{"formula": "Ir2ZnB2", "sg": "I4/mmm", "xc": "r2SCAN meta-GGA", "bulk modulus [GPa]": 247}